First-principles data

When LaOSe [Cmce] is calculated with r²SCAN for the defects, against the other code's G0W0 band edges, the p-type doping limit above the G0W0 VBM is -0.33 eV.